{"compound": "beta-chromium orthophosphate", "method": "GW (G₀W₀@r²SCAN)", "computed E_gap [eV]": 4.19}
{"compound": "CaBa3Sb2O9", "space_group": "No. 164", "method": "DFT-r2SCAN", "elastic shear modulus [GPa]": 81.7, "modulus of elasticity [GPa]": 202, "Poisson's ratio ν": 0.24, "theoretical density [g/cm3]": 6.37, "inverse volume compressibility [GPa]": 127, "universal anisotropy factor AU": 0.02}
{"compound": "Ga2Ni", "space_group": "No. 225", "method": "DFT-r2SCAN", "per-atom electron population of the occupied Ni(3d) states": 8.9, "occupied Ni 3d band center relative to the Fermi level [eV]": -2.17, "per-atom electron population of the occupied Ga(4s) states": 1.1, "occupied Ga 4s band center relative to the Fermi level [eV]": -6.63, "per-atom electron population of the occupied Ga(4p) states": 2.1, "occupied Ga 4p band center relative to the Fermi level [eV]": -3.81}
{"compound": "Zn3Fe5", "space_group": "No. 25", "method": "DFT-r2SCAN", "N(EF) [per eV per atom]": 0.43}
{"compound": "PtBaGe3", "space_group": "No. 107", "method": "DFT-r2SCAN", "D(EF) with spin-orbit interaction [per eV per atom]": 0.30}
{"compound": "La5SnBi4", "space_group": "I4/m", "method": "r²SCAN+rVV10", "ρλ product along the least favorable axis [×10⁻¹⁶ Ω m²]": 46.0}
{"compound": "C2H8MnN10", "space_group": "No. 4", "method": "r²SCAN+rVV10", "band gap pressure coefficient [meV/GPa]": -93.0, "computed dE_g/d ln V [eV]": 2.08, "computed direct-gap volume deformation potential aV [eV]": 1.97, "normalized volume derivative of the magnetic moment, (V/M)(dM/dV)": -0.01, "inverse volume compressibility [GPa]": 22.4}
{"compound": "AlGa2Zn4", "space_group": "No. 166", "method": "DFT-r2SCAN", "cell volume per atom [Å³ per atom]": 15.9}